First-principles data

When a S-for-Se substitution (site 4 of 7) in W3NbSe7Te (P3m1) (1 out of 21) is calculated with r2SCAN+D3(BJ), the a is 3.360 angstrom, the c lattice constant is 26.14 angstrom, the ⟨dNN⟩ (dopant site, 3-fold coordination) is 2.454 angstrom and the relative variation of the volume per atom is -0.497 %.
We ran r2SCAN on As substituting for Ge in Zr4NiGe (I422) (1 in 4) and found that its a is 6.513 angstrom, its c lattice constant is 5.439 angstrom, its ⟨dNN⟩ (dopant site, 10-fold coordination) is 2.790 angstrom and its relative variation of the volume per atom is -0.190 %.
We ran r2SCAN on ordered Hf0.5Zr0.5Ga (C2) and found that its a is 5.446 angstrom, its b-axis lattice constant is 5.446 angstrom and its c lattice constant is 10.51 angstrom.
When Sn substituting for Cu in orthorhombic CuGeO3 (Pmma) (1 in 6) is calculated with r2SCAN+rVV10 (remark: not the ground state), the a is 8.281 angstrom, the b-axis lattice constant is 3.003 angstrom, the c lattice constant is 4.787 angstrom, the ⟨dNN⟩ (dopant site, 4-fold coordination) is 2.005 angstrom and the relative variation of the volume per atom is 2.013 %.
When Zn2CaSb2 (Amm2) is calculated with r2SCAN, the a is 4.361 angstrom, the b-axis lattice constant is 4.290 angstrom and the c lattice constant is 13.83 angstrom.
We ran r2SCAN on a Ti-for-W substitution (site 3 of 5) in ordered WGe0.2Si1.8 (I4mm) (20% Ti-doped) and found that its a is 3.216 angstrom, its c lattice constant is 39.65 angstrom, its ⟨dNN⟩ (dopant site, 10-fold coordination) is 2.649 angstrom and its relative variation of the volume per atom is 0.681 %.
We ran PBEsol on a Zr-for-Ca substitution in BiPd6Ca (P4/mmm) (1 out of 4) and found that its a is 4.047 angstrom, its c lattice constant is 8.074 angstrom, its ⟨dNN⟩ (dopant site, 12-fold coordination) is 2.809 angstrom and its relative variation of the volume per atom is -0.815 %.
We ran PBEsol on a Na-for-Bi substitution in TaBiBa2O6 (R-3) (1 out of 4) and found that its a is 5.982 angstrom, its c lattice constant is 14.54 angstrom, its ⟨dNN⟩ (dopant site, 6-fold coordination) is 2.286 angstrom and its relative variation of the volume per atom is -3.263 %.
We ran PBEsol on a Nb-for-Y substitution in YB6 (Pm-3m) (1 out of 8) and found that its a is 4.079 angstrom, its ⟨dNN⟩ (dopant site, 24-fold coordination) is 3.066 angstrom and its relative variation of the volume per atom is 0.304 %.
We ran r2SCAN on Ta substituting for Ti in Ti8Co2PdSb4 (C2) (1 in 16) and found that its a is 11.47 angstrom, its b-axis lattice constant is 10.35 angstrom, its c lattice constant is 4.921 angstrom, its ⟨dNN⟩ (dopant site, 2-fold coordination) is 2.579 angstrom and its relative variation of the volume per atom is 0.138 %.
We ran r2SCAN on a Cu-for-Ru substitution in CsCl-type RuSi (Pm-3m) (1 out of 16) and found that its a is 2.914 angstrom, its ⟨dNN⟩ (dopant site, 8-fold coordination) is 2.505 angstrom and its relative variation of the volume per atom is -0.021 %.
When Hf5Ge4 (P63/mcm) is calculated with r2SCAN, the a is 8.211 angstrom and the c lattice constant is 5.625 angstrom.
We ran PBEsol on Ca2Pt3PdGe4 (C222) and found that its a is 6.014 angstrom, its b-axis lattice constant is 6.027 angstrom and its c lattice constant is 10.19 angstrom.
When Ge3C2 (Imm2) is calculated with r2SCAN, the a is 3.360 angstrom, the b-axis lattice constant is 17.06 angstrom, the c lattice constant is 4.783 angstrom, the density is 5.862 g cm⁻³, the mean NN distance is 2.033 angstrom and the separation of the closest pair of atoms is 1.988 angstrom.
When a Li-for-Ga substitution (site 1 of 2) in Ga3Mg (I4/mmm) (3.7% Li-doped) is calculated with r2SCAN, the a is 4.104 angstrom, the c lattice constant is 8.444 angstrom, the ⟨dNN⟩ (dopant site, 12-fold coordination) is 2.914 angstrom and the relative variation of the volume per atom is -0.326 %.
When Lu substituting for V in VPd3 (Pm-3m) (1 in 8) is calculated with PBEsol, the a is 3.859 angstrom, the ⟨dNN⟩ (dopant site, 12-fold coordination) is 2.802 angstrom and the relative variation of the volume per atom is 1.728 %.